First-principles data

At the r2SCAN molecular dynamics level, the recoil ejection of Hf from the surface of reconstructed m-HfO₂(001) with S_O substitutions at 11.4 nm⁻², introduced after reconstruction of the bare surface (θ = 0° kick along the outward normal to Hf, anchored by 2 Hf-O and 5 Hf-S bonds, 1.36 Å below the highest atom, 1.06 nm² cell, 0 K) (remark: not checked against measurements) shows a residual outward E_trans of escaped HfS₂ (est., E_recoil = 21.3 eV) of 0.35 eV and a residual outward E_trans of escaped HfS₃ (est., E_recoil = 25.1 eV) of 5.26 eV.
At the harmonic transition-state theory on optB88-vdW//rev-vdW-DF2 level, the reaction Co(CO)3(NO)* → Co(CO)3* + NO* on Co/Si-terminated CoSi(100) precovered with 5.1 CH3 per nm² (1.17 nm² cell) (remark: the same calculation in rev-vdW-DF2 missed its lab check on clean surfaces' barriers; the surface itself rearranges; the layer rearranges into a higher form than its reference, and a lower one may exist; an adsorbed state may be short-lived; the barrier may be too high, as the path starts above the reactants' lowest state; the saddle has no imaginary mode on a rigid slab; may be too fast, as any rise to the separated fragments isn't counted; further bonds break past the saddle) shows a log10 of the forward rate coefficient in s⁻¹ at 200 °C of 7.5, a log10 of the forward rate coefficient in s⁻¹ at 300 °C of 8.3 and a log10 of the forward rate coefficient in s⁻¹ at 400 °C of 8.9.
According to rev-vdW-DF2//r2SCAN+rVV10, the reaction Al-O-H* + ZrCl4 → Al-O-ZrCl3* + HCl (next cycle's ligand exchange; following O-H* + AlMe3 → O-AlMe2* + CH4 and then O-AlMe2* + H2O → O-AlMe(OH)* + CH4 and then O-AlMe(OH)* + H2O → O-Al(OH)2* + CH4; the grafted Al is bonded to one O and one OH of the surface) on α-cristobalite SiO2(101) with 4.9 single silanols per nm² (1.63 nm² cell) (remark: not checked against measurements; the starting surface has a lower form) has a pre-reaction adsorption energy (negative = energetically favorable) of -1.57 eV, an E_rxn (non-interacting reactants to non-interacting products) of -0.40 eV, a net energy change from isolated reactants to isolated products at the most favorable site examined of -0.58 eV, a ΔE_rxn from separated reactants to products still adsorbed on the surface of -0.81 eV and a desorption energy of the gaseous byproduct of 0.41 eV.
At the DFT (r2SCAN) level, the (Na(Zn)–S(O)) defect complex in OZn (charge +3, C1 but nearly Cs symmetry, local vibrational mode: the 5th highest of 6 found about its light atoms, in a phonon gap) (remark: further local modes may be missing) shows a fraction of the mode's kinetic energy on a Na atom 2.65 Å from the defect's S atom of 0.42, a fraction of the mode's kinetic energy localized on the defect's S atom of 0.15, a fraction of the mode's kinetic energy on an O atom 1.63 Å from the defect's S (larger fraction of 2 such atoms) of 0.14, a kinetic energy distribution (KED) fraction for the more weakly contributing of 2 O atoms located 1.63 Å from the defect S of 0.08 and a fraction of the mode's kinetic energy on a nearby O atom of 0.08.
At the DFT (r2SCAN) level, an O atom (bonded to 2 In, 1 Ga and 1 Zn; 2.75 Å from the defect) at an O vacancy holding one H (charge -1; as H on metal; the missing O was bonded to 2 In and 1 Ga; nearest metals Ga at 2.0 Å, In at 2.4 Å, In at 2.4 Å, Zn at 3.1 Å and Ga at 3.1 Å) in amorphous oxide with a metal composition of In:Ga:Zn = 2:1:3 (remark: such values missed their lab check; a learned potential made the glass; it may ionize in a larger cell; metals trap two of the electrons, and in HSE06 such forms are almost never as stable as charge +1; includes a lasting rearrangement of the glass) shows a ¹⁷O quadrupolar coupling constant C_Q of -3.21 MHz and a ηQ of 0.71.
At the harmonic transition-state theory on r2SCAN+rVV10//rev-vdW-DF2 level, the reaction TiCpCl3* → TiCpCl2* + Cl* on Al-terminated γ-TiAl(110) precovered with 3.7 CH3CH(CH2)CH3 per nm² (1.37 nm² of surface per periodic cell) (remark: the same calculation in rev-vdW-DF2 missed its lab check on clean surfaces' barriers; the barrier may be too high, as the path starts above the reactants' lowest state; the surface itself rearranges; the energy of spin polarization is rev-vdW-DF2's; the layer rearranges into a higher form than its reference, and a lower one may exist; may include a further rebuilding of the surface; the slab's lower magnetic state isn't used; may be too fast, as any rise to the separated fragments isn't counted) shows a log₁₀ of the reaction probability per gas-surface collision at 300 °C, without blocking by the layer of -6.0.
At the r2SCAN+rVV10//rev-vdW-DF2 level, CH₂OH on MeCp-covered Ru(0001) (MeCp coverage 1.9 nm⁻²) (1.59 nm² of surface per periodic cell) (remark: the same calculation in rev-vdW-DF2 missed its lab check on clean surfaces) shows a ΔEf (vs. CH₄(g), H₂O(g), H₂(g)) of 0.87 eV.
According to DFT (PBEsol), the point defect Alᵢ in GaN (charge state +1) (remark: rough, as an atom is too loosely held to be harmonic) has an Al–N bond-stretching force constant (3 nearest N neighbours) of 7.7 eV/Å², a k_stretch(Al–N) for the 4th nearest N of 3.1 eV/Å² and an Al–Ga stretching force constant for the nearest Ga atom of 14.1 eV/Å².
At the r2SCAN+rVV10 level, a self-standing CeO₂(100) film of 6 cationic layers derived from the bulk Fm-3m fluorite structure (O → 2 F substitution, 1 per 29 Å² on each side) (remark: not checked against measurements; the k-mesh can miss a band edge) shows an ionisation energy (mean of both faces) of 7.99 eV, an electron affinity E_vac − EC (avg. of both sides) of 5.79 eV and a computed bandgap (counting any surface states) of 2.20 eV.
At the r2SCAN+rVV10//rev-vdW-DF2 level, the reaction CHCCCHCHO* → CHCCCHCO* + H* on Ir(100) (remark: not checked against measurements) shows a reaction energy with each species adsorbed separately of -0.33 eV.
At the BEEF-vdW on rescaled rev-vdW-DF2 geometries level, one Pd dopant at a first-layer Cu lattice site of the Cu(100) slab (remark: the same calculation in rev-vdW-DF2 missed its lab check on pure metals) shows a ΔE_sub (Pd from Pd(s), Cu to Cu(s)) of -0.42 eV and a segregation energy E_seg with respect to the same type of site at a depth of 5.4 Å (negative if this site is favoured) of 0.00 eV.
At the r2SCAN on HSE06 geometries level, the (Cl(O)–Ga(Zr)) defect complex in monoclinic O₂Zr in P2₁/c, no. 14 (charge +1, spin 1/2, on the O site with 3 Zr at a mean 2.09 Å, about C1 symmetry, nucleus: Cl with 1 Ga at 2.34 Å and 2 Zr at 2.50 to 2.62 Å, part of the defect, 2.87 Å from the atom with the most spin) (remark: this charge is never the stable one; the isotropic part lacks core polarization; in a test radical the isotropic part was over 25% off the all-electron value) shows an isotropic hyperfine parameter A_iso of chlorine-35 of 3.28 MHz and an anisotropic ³⁵Cl hyperfine parameter b (A∥ = a + 2b) of 3.88 MHz.